Si27C18O45H54 model of porous organosilicate glass (SiCOH) with two methyls for every three silicon atoms, reaction Si-O + HCl → Si-Cl + H-O of one molecule with one Si-O bond, at one 1.61 Å bond picked as typical, with the attacked Si bonded to 4 O, and the leaving O to 2 Si at an angle of 149° to the bond by PBE0-D3(BJ) on r²SCAN+rVV10 geometries (remark: the same calculation in r2SCAN+rVV10 missed its lab check on reaction energies; the glass is a bond-switching model) → reaction energy (from the free gas and the empty glass, negative if favourable) 0.61 eV
bond-breaking step that turns adsorbed CH2C(N)NH into adsorbed CH2C(N)N plus hydrogen adatom on Ni/Si-terminated NiSi(111) by r²SCAN+rVV10//rev-vdW-DF2 (remark: not checked against measurements) → reaction energy (each species adsorbed separately) -0.05 eV